Computed values

We ran transition-state theory on rev-vdW-DF2//r2SCAN+rVV10 (no better than guessing on published processes) on the initial uptake of B2H6 with no inhibitor on chlorine-terminated silicon (100) (2×1, one chlorine per dimer atom) compared to amorphous SiO2 with 4.1 OH groups per square nanometer (precursor at 10 Pa) (remark: this method missed its lab check on sticking probabilities; first steps on ideal surfaces, not a film's selectivity; one patch of a glass that a learned potential made; the limits are for a further step that takes 1 s or no time; the slab has a lower form; this approach missed its lab check on selectivity) and found that its lower bound on log10 of the uptake rate on chlorine-terminated silicon relative to SiO2 at 400 °C is -14.6, its lower bound on log10 of the uptake rate on chlorine-terminated silicon relative to SiO2 at 500 °C is -14.4, its lower bound on log10 of the uptake rate on chlorine-terminated silicon relative to SiO2 at 600 °C is -14.3, its upper bound on log10 of the ratio of the uptake rate on Cl-terminated Si to that on SiO2 at 400 °C is -7.2, its upper bound on log10 of the ratio of the uptake rate on Cl-terminated Si to that on SiO2 at 500 °C is -6.2 and its upper bound on log10 of the ratio of the uptake rate on Cl-terminated Si to that on SiO2 at 600 °C is -5.4.